Computed values

YBO2Se (Cmc21) | r2SCAN+D3(BJ) | mean atomic volume 19.2 Å3/atom
MgCdSeS (Pmm2), -0.75% biaxial strain in the (001) plane | GGA-PBEsol | lowest zone-centre optic mode frequency (negative when imaginary) 40.93 1/cm
Ti2Re (P-3m1) | HSE | density of states N(E) averaged over approximately EF ± 0.2 eV 0.573 states/eV per atom | average band velocity magnitude at EF 4.164 10⁵ m/s
ordered In0.8Ga0.2P (I-4) | GGA-PBEsol | transverse sound velocity vt of the polycrystalline aggregate 2.752 km s⁻¹ | Debye temperature from elastic constants 315.5 K
BaPt3 (R-3m) | r²SCAN | mean atomic volume 24.6 Å3/atom
InBr2I (C2/m) | DFT-LDA (remark: without LO-TO splitting) | highest Γ-point phonon frequency 173 1/cm
SrH2PbO2Br2 (Cm) | GGA-PBEsol | directionally averaged hole effective mass (harmonic mean) 1.644 m0 | Voigt–Reuss–Hill shear modulus 12.40 GPa | VRH Young's modulus 32.69 GPa | VRH Poisson's ratio 0.318 | speed of sound (longitudinal, polycrystalline) 2.938 km s⁻¹ | transverse sound velocity vt of the polycrystalline aggregate 1.518 km s⁻¹
Hg3MgZn3Se7 (P1) | PET-OMat-S (machine-learned potential) | ΔHf -0.55 eV atom⁻¹